pristine (0001) facet of hexagonal-phase La2O3, O atom (bonded to C, and to 3 La of the surface) of intact adsorbed Mo(CO)6, 0.83 nm⁻² coverage
functional: r2SCAN ΔSCF on r2SCAN+rVV10 geometries
remark: not checked against measurements; a bond of the surface opens
initial-state part of the O 1s shift (relative to O bonded to C in gaseous hexacarbonylmolybdenum): -2.83 eV

t-HfO2 (P42/nmc) co-doped on the anion sublattice with 3.12% N and 3.12% H, supercell of Hf32O60N2H2, σij = 0 for all components
functional: PBEsol
remark: the same calculation in r2SCAN+rVV10 missed its lab check
energy relative to the polar Pca21 phase: 67.1 meV per formula unit

indium zinc oxide (amorphous, 1 In per 5 Zn), Zn atom (with a share of the trapped electrons; neighbours O at 1.93 and 1.96 Å; nearest metal Zn at 2.51 Å; 1.59 Å from the defect) at an O vacancy with one H 2.7 Å away (charge -1; as H on metal; the missing O was bonded to 4 Zn; the metals nearest to the vacant site are Zn at 1.6 Å, Zn at 1.7 Å, Zn at 1.7 Å, Zn at 2.8 Å and Zn at 3.1 Å)
functional: r2SCAN
remark: not checked against measurements; a learned potential made the glass; metals trap two of the electrons, and in HSE06 such forms are almost never as stable as charge +1; without the cell's charged background, about 0.2 eV higher per unit of positive charge; with the core hole its sign may differ
initial-state Zn 1s binding-energy shift (relative to its element's mean in the defect-free film): 1.15 eV
initial-state Zn 1s binding-energy shift (relative to the same atom without the defect): 0.90 eV

RuCl4 on Ru(0001) with 4.9 preadsorbed C2H5 per nm², lateral cell area: 1.02 nm²
functional: r2SCAN+rVV10//rev-vdW-DF2
remark: the same calculation in rev-vdW-DF2 missed its lab check on clean surfaces; the layer rearranges into a higher form than its reference, and a lower one may exist; the layer has a lower arrangement that the search missed; the search may have missed a lower arrangement of the layer; may be bound too weakly, as this method favours another spin
adsorption energy (negative if bound): -4.77 eV

CH2CNH* → CH2CN* + H* on the Al-terminated NiAl(100) surface
functional: harmonic transition-state theory on r2SCAN+rVV10//rev-vdW-DF2
remark: the same calculation in rev-vdW-DF2 missed its lab check on barriers
log10 of the forward rate constant in s⁻¹ (200 °C): -1.3
log10 of the forward rate constant in s⁻¹ (300 °C): 1.3
log10 of the forward rate constant in s⁻¹ (400 °C): 3.1
log10 of the backward rate constant in s⁻¹ (300 °C, per site at unit coverages): -1.8
log10 of the reaction probability per collision from the gas (300 °C): 0.0

hydroxylated anatase TiO2 (001) facet with 4.7 singly coordinated OH groups per nm², surface Ti atom (bonded to 5 O, and to I of the adsorbate; 1.5 Å below the adsorbate-free surface's top heavy atom) beside reacted SiH2I2 (split into H2ISi (on O) and I (on Ti)), 0.78 nm⁻² coverage
functional: r2SCAN ΔSCF on r2SCAN+rVV10 geometries
remark: its lab check passed, but had no case like this; the real surface's full reconstruction is left out; its calibration, in a metal, may not carry over; other products may be lower; less sure for a transition metal in a compound
core-level Ti 2p3/2 binding energy (from the vacuum level of the adsorbate-free surface, calibrated to one measured line): 463.06 eV

the gas-phase silylation Pt(acac)2 + SiH2Cl2 → Pt(SiHCl2)(acac) + Hacac, Hacac: acetylacetone (enol), acac: acetylacetonate
functional: r2SCAN-D4//ωB97X-D3(BJ)
remark: not checked against measurements; an atom bridges the metal and another atom in the product
reaction enthalpy at 298 K: 47.6 kJ/mol

O interstitial near the HfSiO4–Si(001) interface, 7.1 Å into the amorphous HfSiO4 from interface 2, the lower (001) face of Si against HfSiO4, bonded to 1 Hf + 1 O at charge 0, bonded to 1 Hf + 1 Si at charge -2
functional: HSE06
remark: one site in one model; one charge is only metastable; this method missed its lab check; includes rebonding
mass-weighted displacement ΔQ between the charge states (0/-2): 18.2 amu^½ Å

bare β-Si3N4 (0001) surface, C atom (bonded to O and Co, and to N of the surface; one of 2 alike) of intact adsorbed dicobalt hexacarbonyl tert-butylacetylene, 0.67 nm⁻² coverage
functional: r2SCAN ΔSCF on r2SCAN+rVV10 geometries
remark: not checked against measurements; the surface is metastable, as it has a lower form; partly dissociated, with a bond stretched by over 18%; at best metastable, as a reacted form is lower; a bond of the surface opens; less sure, as electrons probably drifted into a level that the hole pulls down
core-level C 1s binding-energy shift (relative to C bonded to O and Co in gaseous CCTBA, a mean over 6 such atoms): -1.10 eV
final-state (screening) part of the C 1s shift (relative to C bonded to O and Co in gaseous CCTBA, a mean over 6 such atoms): -1.92 eV

monoclinic HfO2(-111) hydroxylated to 2.3 bridged and 2.3 terminal OH groups/nm², surface Hf atom (bonded to 6 O, and to N of the adsorbate; 1.8 Å below the adsorbate-free surface's top heavy atom) beside the adsorbed product of the step O-H* + O-Sn(NMe2)3* → (O)2Sn(NMe2)2* + HNMe2 (earlier: Sn(NMe2)4 binds at O-H and loses NMe2 as HNMe2), 0.76 nm⁻² coverage
functional: PBEsol ΔSCF on r2SCAN+rVV10 geometries
remark: its lab check passed, but had no case like this; its calibration, in a metal, may not carry over; the product may have lower forms; less sure for a transition metal in a compound
core-level Hf 4f7/2 binding energy (from the vacuum level of the adsorbate-free surface, calibrated to one measured line): 21.01 eV

4H-carborundum in P6_3mc, (O(C)–Ti(Si)) defect complex, 4H polytype, 0 charge state, C site with 4 Si neighbors at 1.88–1.90 Å and Si site with 4 C neighbors at 1.88–1.89 Å
functional: r2SCAN
remark: the ground state's spin is unsure
Bader charge of Si (mean over 2 atoms 2.3 Å from the defect's centre): 2.84 e
Bader charge of C (one atom 2.4 Å from the defect's centre): -2.55 e
Bader charge of Si (one atom 2.4 Å from the defect's centre): 1.85 e
Bader charge of C (mean over 2 atoms 2.7 Å from the defect's centre): -2.50 e
Bader charge of C (mean over 4 atoms 3.1 Å from the defect's centre): -2.73 e
Bader charge of C (one atom 3.3 Å from the defect's centre): -2.76 e

bare GaAs (110) substrate, C atom (bonded to H, O and 2 C) of intact adsorbed AlMe2(OiPr), 0.74 nm⁻² coverage
functional: r2SCAN ΔSCF on r2SCAN+rVV10 geometries
remark: not checked against measurements
core-level C 1s binding-energy shift (relative to C bonded to H, O and 2 C in gaseous AlMe2(OiPr)): -0.64 eV
initial-state part of the C 1s shift (relative to C bonded to H, O and 2 C in gaseous AlMe2(OiPr)): 1.01 eV
final-state (screening) part of the C 1s shift (relative to C bonded to H, O and 2 C in gaseous AlMe2(OiPr)): -1.65 eV